compound, case, theory, remark, activation barrier from the adsorbed reactant [eV]
step with initial state CH* and final state C* + H* on Ir (100), -, rev-vdW-DF2, this method missed its lab check, 1.03
the reaction Rh(EtCp)(chd)* → Rh(cyclo[C(CHCH3)CHCHCHCH])(chd)* + H* on Rh(211) precovered with 7.9 NH per nm², "1.78 nm² cell, chd: 1,3-cyclohexadiene", RPBE//rev-vdW-DF2, "the reactant is unbound in this method, so this means little", 0.99